amorphous HfO2 with 6.7 OH per nm², reaction O-H* + MoO2Cl2 → O-MoO2Cl* + HCl at a full inhibitor layer of 3-hexyne (bound by hexyne + H* → C6H11*; 2.5 per nm²), 1.19 nm² cell, gas at 10 Pa; transition-state theory on optB88-vdW//r2SCAN+rVV10 (remark: not checked against measurements; an unconfirmed saddle; one patch of a glass that a learned potential made; with estimated vibrations); Arrhenius activation energy of the reaction from the adsorbed state (400 °C) 0.55 eV; log10 of the rate constant of the reaction from the adsorbed state in s⁻¹ (400 °C) 7.7; log10 of the reaction probability per collision (400 °C) -6.1
MeSO3H adsorbed on Si(100)-(2×1), with one OH and one H on each dimer, and every OH on the same side of the row, coverage 0.85 per nm², intact; RPBE-D3//r2SCAN+rVV10 (remark: not checked against measurements; at best metastable, as a reacted form is lower in r2SCAN+rVV10); adsorption energy (negative if bound) -0.74 eV
prereaction complex for the ligand exchange TaCl5(g) + SiH(CH3)3(g) → TaHCl4(g) + SiCl(CH3)3(g), singlet; ωB97X-D3(BJ); Si-Cl distance (bond that the reaction forms) 3.56 Å; Si-Cl Mayer bond order (bond that the reaction forms) 0.00
dmap adsorbed on Al-terminated θ-CuAl2(001), dmap: 1-dimethylamino-2-propoxide; rev-vdW-DF2; net Bader charge on the adsorbate -1.05 e; work function change on adsorption (one adsorbate per 1.46 nm²) -1.09 eV; highest harmonic wavenumber of the adsorbate 3026 cm-1
Hf2Ni2Sn [No. 136], r2SCAN structure; r²SCAN; ballistic conductance per area (across the (001) plane) 0.331 ×10¹⁵ S/m²; ballistic conductance per area (across the (100) plane) 0.233 ×10¹⁵ S/m²; ballistic conductance per area (across the (110) plane) 0.224 ×10¹⁵ S/m²; ballistic conductance per area (across the (101) plane) 0.298 ×10¹⁵ S/m²; ballistic conductance per area (across the (111) plane) 0.282 ×10¹⁵ S/m²
NiSi2(s) growth from Ni(CH2CHCH2)2 and Si2H6 vapors with 2 CH3CHCH2 and 2 H2 as gaseous by-products per formula unit; r2SCAN+rVV10//rev-vdW-DF2 (remark: this method missed its lab check, putting depositions too far uphill); electronic reaction energy -3.29 eV; reaction free energy with each gas at 1 bar (200 °C) -4.35 eV; reaction free energy with each gas at 1 bar (300 °C) -4.59 eV; reaction free energy with each gas at 1 bar (400 °C) -4.83 eV
amorphous InGaZnO4 with a low mass density of 5.53 g cm⁻³, Ga atom (bonded to 4 O; 3.40 Å from the defect) at an O vacancy holding one H (charge -1; as H on metal; the missing O was bonded to 1 In, 1 Ga and 2 Zn; nearest metals Ga at 1.9 Å, Zn at 2.0 Å, In at 2.2 Å, Zn at 2.7 Å and Ga at 3.5 Å); HSE06 on r2SCAN geometries (remark: such values missed their lab check; a learned potential made the glass; it may ionize in a larger cell; metals trap two of the electrons, and in HSE06 such forms are almost never as stable as charge +1); quadrupole coupling C_Q of ⁷¹Ga 12.1 MHz
pair of neutral Rb and Pt atoms in vacuum, lowest electronic state found, classical scattering by the repulsive part of the potential, by centre-of-mass energy; scalar-relativistic r2SCAN (remark: not checked against measurements); momentum-transfer cross section (at 100 eV) 4.99 Å²; momentum-transfer cross section (at 300 eV) 3.30 Å²; momentum-transfer cross section (at 1000 eV) 1.91 Å²; momentum-transfer cross section (at 3000 eV) 1.05 Å²
amorphous In-Ga-Zn oxide (In:Ga:Zn = 3:1:2), In atom (bonded to 5 O at 2.06 to 2.22 Å), defect-free, quenched sample 6; r2SCAN with semicore states (remark: such values missed their lab check, which had only other elements; a learned potential made the glass); quadrupole coupling C_Q of ¹¹⁵In -125 MHz
the gas-phase dissociative ionization e⁻ + SiBrI3 → SiBrI2 + I⁺ + 2 e⁻; PBE0-D3(BJ)//ωB97X-D3(BJ) (remark: not checked against measurements); thermochemical threshold energy at 0 K 13.18 eV
amorphous ternary oxide containing indium and zinc in a mole ratio of 1 to 1, O atom (bonded to 2 In and 1 Zn; 2.74 Å from the defect) at an O vacancy holding two H (charge 0; as two H on metals; the missing O was bonded to 4 In; nearest metals In at 2.1 Å, In at 2.1 Å, In at 2.3 Å, In at 2.5 Å and In at 3.5 Å); LAK on r2SCAN geometries (remark: such values missed their lab check; a learned potential made the glass; includes a lasting rearrangement of the glass); quadrupole coupling C_Q of ¹⁷O 4.95 MHz
an isolated pair of neutral Te and Lu atoms, lowest electronic state found, relative to the separate atoms; scalar-relativistic Hartree-Fock (remark: not checked against measurements); interaction energy (1.5 Å apart) 41.10 eV; interaction energy (1.6 Å apart) 28.55 eV; interaction energy (1.8 Å apart) 12.66 eV; interaction energy (2 Å apart) 4.295 eV; interaction energy (2.2 Å apart) 0.008 eV; interaction energy (2.4 Å apart) -1.931 eV
hexagonal gallium mononitride, Si-N pair (Si_Ga–N_i), charge 0, Cs symmetry, local vibrational mode: the 2nd highest of 11; PBEsol at r2SCAN's lattice; harmonic wavenumber 946 cm-1
formation of H2O and Ge(OH)2(SiH3)2 from H2O2 and GeH(OH)(SiH3)2 in aqueous solution, undissociated molecules at 1 mol/L in pure water, no explicit solvent; DLPNO-CCSD(T)/CBS//B3LYP-D4 plus ωB97M-V/SMD solvation (remark: checked against only a few measurements); Gibbs energy of reaction at 25 °C -382.7 kJ/mol
zinc-blende InP [F-43m], Ga on P's site, net spin 0 μB at charge +4 and 1 μB at charge +3, in a metastable form at charge +3; HISS (remark: it has rearranged away from the named sites; one charge is never the lowest (negative U); such barriers missed their lab check, and real ones can be far lower); classical capture barrier from the configuration-coordinate curves (hole capture at charge +3) 0.01 eV; Marcus capture barrier (hole capture at charge +3) 0.04 eV
single adsorbed Co atom on Co(0001) with S coadsorbed at 0.25 ML; RPBE (remark: the same calculation in r2SCAN+rVV10 missed its lab check on metal adatoms; the added element's arrangement is assumed); adsorption energy from the free atom (negative if bound) -3.756 eV
amorphous phase of In-Ga-Zn-O with 2:2:1 cation stoichiometry, O atom (bonded to 2 In, 1 Ga and 1 Zn; 3.00 Å from the defect) at interstitial H (charge +1; as a hydroxyl; nearest metals Ga at 2.3 Å, Zn at 2.6 Å, Ga at 2.9 Å, In at 3.1 Å and Ga at 3.2 Å); HSE06 on r2SCAN geometries (remark: such values missed their lab check; a learned potential made the glass; includes a lasting rearrangement of the glass); quadrupole coupling C_Q of ¹⁷O -2.63 MHz
gaseous Sn(OH)(dmap)⁺, doublet, cation of: (1-dimethylamino-2-propoxo)(hydroxo)tin; ωB97X-D3(BJ); shortest Sn-O distance (center to ligand) 1.944 Å; longest Sn-O distance (center to ligand) 1.954 Å; Sn-N distance 2.215 Å; smallest N-Sn-O angle 85 degrees; largest N-Sn-O angle 97 degrees; O-Sn-O angle 112 degrees
N on O's site in amorphous In-Ga oxide (In:Ga = 1:1), at an O site originally bonded to Ga at 1.88 Å, Ga at 1.93 Å, In at 2.17 Å; DD-PBE0 (remark: a learned potential made the glass; not checked against measurements, and a related check on crystals missed; a single hole may be bound too weakly; one site in one model); effective correlation energy U -0.43 eV
F_O point defect in a-SiO2 sandwiched by Pt(111) contacts, 2.2 Å from the electrode's outer plane at interface 1, at a site bonded to 2 Pt + 1 Si, 9.9×10¹³ per cm²; LAK (remark: one site in one model; includes a wider rearrangement of the stack; run without spin; only its sign was checked against measurements); shift of the electron barrier (positive if the effective work function rises) -0.18 eV
wurtzite GaN with Li on 12.5% of the cation sites and Hf on 25% of the cation sites, stress-free, one quasi-random Ga30Hf12Li6N48 cell; r2SCAN+rVV10; effective coordination number of N 3.9; mean bond length of N 1.989 Å
B20 cobalt monosilicide, Li substituting for Co (Li_Co); PBEsol (remark: not checked against measurements); change in formation energy at a hydrostatic volume change of -1.5% 42 meV; change in formation energy at a hydrostatic volume change of +1.5% -45 meV; change in formation energy at -2% biaxial strain in the (001) plane 69 meV; change in formation energy at +2% biaxial strain in the (001) plane -69 meV; change in formation energy at -1% strain under uniaxial stress along [100] 13 meV; change in formation energy at +1% strain under uniaxial stress along [100] -12 meV
bare Mo(110), surface Mo atom (bonded to 10 Mo, and to O of the adsorbate; 0.1 Å above the adsorbate-free surface's top heavy atom) beside intact adsorbed H2O, coverage 0.89 per nm²; r2SCAN on r2SCAN+rVV10 geometries (remark: at best metastable, as a reacted form is lower); Bader charge of Mo (ground state) 0.17 e; Bader charge of Mo (with the core hole, counting its charge) -0.26 e
amorphous ternary oxide containing indium and gallium in a mole ratio of 3 to 1, O atom (bonded to 3 In; 3.17 Å from the defect) at an O vacancy (charge 0; the missing O was bonded to 3 In and 1 Ga; nearest metals Ga at 1.5 Å, In at 1.8 Å, In at 2.4 Å, In at 3.3 Å and Ga at 3.3 Å); HSE06 on r2SCAN geometries (remark: such values missed their lab check; a learned potential made the glass); quadrupole coupling C_Q of ¹⁷O 5.75 MHz
pair of neutral Al and Pb atoms in vacuum, lowest electronic state found, relative to the separate atoms; scalar-relativistic LDA (remark: not checked against measurements; lacks spin-orbit coupling, which matters here); interaction energy (1 Å apart) 132.0 eV; interaction energy (1.1 Å apart) 84.59 eV; interaction energy (1.2 Å apart) 55.11 eV; interaction energy (1.3 Å apart) 36.29 eV; interaction energy (1.4 Å apart) 23.92 eV; interaction energy (1.5 Å apart) 15.58 eV
amorphous SiO2 bearing 4.1 OH groups per square nanometer, surface O atom (bonded to Si, and to Mo of the adsorbate; accepting an H bond from O; 0.7 Å below the adsorbate-free surface's top heavy atom) beside reacted Mo(NtBu)2(NMe2)2 (turned into C12H31MoN4 (with H from the slab, on O)), coverage 0.34 per nm²; HSE06 ΔSCF on r2SCAN+rVV10 geometries (remark: its lab check passed, but had no case like this; one small patch, and a learned potential made the glass; the surface is metastable, as it has a lower form; other products may be lower); core-level O 1s binding energy (from the vacuum level of the adsorbate-free surface, calibrated to one measured line) 536.28 eV; core-level O 1s binding-energy shift (relative to the substrate's own line) -1.89 eV
substrate-free ZrO2 film with a thickness of 8 cation layers, cut parallel to the (001) plane of the polar Pca21 crystal, polar axis c, in-plane lattice relaxed, with areas as cut, bare, faces named by its polarization as cut; one-shot HSE06 on r2SCAN+rVV10 orbitals and geometries (remark: not checked against measurements); energy of the crystal that it was cut from relative to the bulk monoclinic (P21/c) phase 62.4 meV per cation
Ta/N co-substituted polar orthorhombic ZrO2, Ta at 3.12% of the cation sublattice and N at 1.56% of the anion sublattice, stress-free, one quasi-random Zr31TaO63N cell, uniform polarization reversal with the polar and spacer layers swapping roles; r2SCAN+rVV10 (remark: not checked against measurements); energy of the reversed state relative to the start, with the dopants left in place 5.7 meV per formula unit; spontaneous polarization (half the charge switched along c) 53.9 μC/cm²
reaction 5 Mo(N(CH3)2)4(g) + 3 SiH4(g) → Mo5Si3(s) + 16 HN(CH3)2(g) + 4 CH3NCH2(g); rev-vdW-DF2 (remark: this method missed its lab check, putting depositions too far uphill); electronic reaction energy -6.97 eV; reaction free energy with each gas at 1 bar (200 °C) -15.14 eV; reaction free energy with each gas at 1 bar (300 °C) -16.97 eV; reaction free energy with each gas at 1 bar (400 °C) -18.77 eV
polar orthorhombic (Pca21) Hf0.5Zr0.5O2 with Si on 3.12% of the cation sites, stress-free, one quasi-random Zr16Hf15SiO64 cell, single domain, axis 1 the long one and 3 along the polarization as counted from fluorite; HSE06 (remark: not checked against measurements); elastic constant C11 360 GPa; elastic constant C22 397 GPa; elastic constant C33 387 GPa; elastic constant C23 132 GPa; elastic constant C13 104 GPa; elastic constant C12 138 GPa
Ag(001)/P4mm-BaTiO3(001)/Ag(001) junction in short circuit, 16 cation planes thick, ending in TiO2 below and BaO above, fcc Ag strained to fit the film, abrupt single-domain model, polarized toward the top interface, reached by spontaneous reversal from the opposite polarity; TASK on r2SCAN+rVV10 geometries (remark: the same calculation in HSE06 missed its lab check; carriers spilled into the film in r2SCAN+rVV10, so barriers and fields reflect a pinned band edge, not the interface); electron barrier (interface that the polarization points away from) -0.08 eV; electron barrier (interface that the polarization points toward) -0.06 eV; hole barrier (interface that the polarization points away from) 2.70 eV; hole barrier (interface that the polarization points toward) 2.69 eV
α-Al2O3(0001) following HF adsorption on the bare surface to θ = 2.9 nm⁻², reaction HF(g) → HF(surface, split or whole), 1.37 nm² cell; HSE06//r2SCAN+rVV10 (remark: not checked against measurements); mean reaction energy (from zero up to this coverage) -2.17 eV; mean reaction energy (from 0.7 per nm² up to this coverage) -2.15 eV